Computed values

- InCdAsS (R3m, rhombohedral): r²SCAN+rVV10 average QTAIM charge of Cd 0.84 e, average QTAIM charge of In 0.94 e, average QTAIM charge of As -0.83 e, average QTAIM charge of S -0.95 e
- Dy3O4Br (Cmcm, orthorhombic): r2SCAN average electron effective mass 0.43 m0
- TaCl2F2 (Immm): r²SCAN+rVV10 formation energy relative to the convex hull 15 meV/atom, atomisation energy per atom 5.05 eV per atom, calculated density 5.11 g/cm³, ΔE_f with SOC -2.501 eV per atom
- V3ScO9 (C2/c, monoclinic): HSE06 calculated bandgap 4.11 eV
- TlHIF7 (P-1, triclinic): r2SCAN occupation n_6s per Tl atom 2.0, Tl 6s-band center vs. VBM (occupied states) -1.21 eV, occupation n_6p per Tl atom 0.3, Tl 6p-band center vs. VBM (occupied states) -3.00 eV, occupation n_1s per H atom 0.3, H 1s-band center vs. VBM (occupied states) -6.02 eV
- YMg2Co (P-1): r2SCAN cell volume per atom 21.4 Å3/atom
- AlCr2V6 (C2/m, monoclinic): r2SCAN cell volume per atom 13.3 Å3/atom
- Cs2SBr6 (Fm-3m): HSE06 calculated smallest valence-to-conduction band separation at the same k-point 2.46 eV, calculated E_g (with SOC) 2.08 eV
- La3PtSi3 (Imm2): r2SCAN (remark: metallic, and in good metals electrons carry most of the heat) Pugh's ratio B/G 2.20, longitudinal acoustic velocity 4.23 km/s, transverse sound velocity 2.25 km/s, average acoustic velocity 2.52 km/s, Debye characteristic temperature 258 K, glass limit of κ_lat 0.58 W/mK
- W3U2Si4 (P2_1/c, monoclinic): r2SCAN U 6d contribution to N(E_F) in states per eV per U atom 0.24, U 5f contribution to N(E_F) in states per eV per U atom 1.57, W 5d contribution to N(E_F) in states per eV per W atom 0.59, Si 3p contribution to N(E_F) in states per eV per Si atom 0.092
- Rb3PuCl7 (Cm): HSE06 calculated smallest valence-to-conduction band separation at the same k-point 1.97 eV
- Sr3MoO6 (P21/c): r2SCAN Pugh's ratio B/G 2.23, longitudinal acoustic velocity 6.00 km/s, transverse sound velocity 3.18 km/s, average acoustic velocity 3.55 km/s, Debye characteristic temperature 432 K, glass limit of κ_lat 1.1 W/mK
- Mn2Ni5Zn2 (C2/m): r2SCAN highest spin moment in any atom-centred sphere 3.61 μB
- ReGd2O5 (P4/n, tetragonal): r2SCAN elastic tensor component C16 6.8 GPa
- MgPd3Al9 (C2/m): r2SCAN CIE 1976 lightness 86, CIELAB a* 0.00, CIELAB b* -1, chroma (C*_ab) 1
- ScNbRh2Bi2 (Pmn21): r2SCAN Sc-site V_zz 1.17 ×10²¹ V/m², η_Q(Sc) 0.06, magnitude of e²qQ/h at the Sc site 6.20 MHz, max. NQR freq. (Sc) 1.33 MHz, Nb-site V_zz -1.03 ×10²¹ V/m², η_Q(Nb) 0.91
- Al2MnNb (P4/mmm, tetragonal): r2SCAN spectral width of the hyperbolic regime 0.00 eV, average imaginary part of the interband relative permittivity (800–2500 nm) 37
- Nb3IrS6 (P6_322, hexagonal): r2SCAN (remark: metallic, and in good metals electrons carry most of the heat) Pugh's ratio B/G 1.43, longitudinal acoustic velocity 5.92 km/s, transverse sound velocity 3.56 km/s, average acoustic velocity 3.94 km/s, Debye characteristic temperature 453 K, glass limit of κ_lat 1.1 W/mK
- La2Pt3SnGe4 (P-4m2): r2SCAN occupation n_5s per Sn atom 1.3, occupied Sn 5s band centre relative to E_F -7.94 eV, occupation n_5p per Sn atom 2.4, occupied Sn 5p band centre relative to E_F -4.46 eV, occupation n_4s per Ge atom 1.4, occupied Ge 4s band centre relative to E_F -9.11 eV
- Bi2PtPdSr (P2_1/m, monoclinic): r²SCAN+rVV10 formation energy -0.62 eV per atom
- CoVTi (Cmcm, orthorhombic): r2SCAN bulk modulus K 170 GPa
- LaAg4Ga2 (Cmmm): r2SCAN abs. cross section per particle volume (small sphere in water, 400–700 nm) 25 μm²/μm³, abs. cross section per particle volume (small sphere in water, 700–1350 nm) 5.4 μm²/μm³
- Ga5In2Zn4 (C2/m, monoclinic): r2SCAN occupation n_3d per Zn atom 9.9, occupied Zn 3d band centre relative to E_F -7.77 eV, occupation n_5s per In atom 1.2, occupied In 5s band centre relative to E_F -5.14 eV, occupation n_5p per In atom 2.0, occupied In 5p band centre relative to E_F -3.76 eV
- RhLa2Si (P2_1/m, monoclinic): r2SCAN DOS at the Fermi level 0.77 per eV per atom
- Fe12NdB6 (R-3m, rhombohedral): r2SCAN cell volume per atom 10.6 Å3/atom
- RuCa2B10 (Pbam, orthorhombic): r2SCAN net magnetic moment μ 0.00 Bohr magnetons per atom
- Rb2LiBaCl5 (Cmc21): r²SCAN+rVV10 calculated smallest valence-to-conduction band separation at the same k-point 5.69 eV
- Y8GeSi3Se4 (R-3m, rhombohedral): r2SCAN average imaginary part of the interband relative permittivity (800–2500 nm) 13
- HfDy2S5 (Pnma, orthorhombic): r2SCAN elastic tensor component C11 137 GPa, elastic tensor component C12 70.9 GPa, elastic tensor component C13 57.1 GPa, elastic tensor component C22 179 GPa, elastic tensor component C23 61.8 GPa, elastic tensor component C33 156 GPa
- PtPdCaSi2 (I-4m2, tetragonal): r2SCAN DOS at the Fermi level 0.49 per eV per atom
- Ga2Pt2ThLi (P-3m1, trigonal): r2SCAN average QTAIM charge of Li 0.86 e, average QTAIM charge of Th 2.00 e, average QTAIM charge of Pt -1.72 e, average QTAIM charge of Ga 0.29 e
- Ga4Ag4Ca3 (Immm, orthorhombic): r2SCAN abs. cross section per particle volume (small sphere in water, 400–700 nm) 35 μm²/μm³, abs. cross section per particle volume (small sphere in water, 700–1350 nm) 4.7 μm²/μm³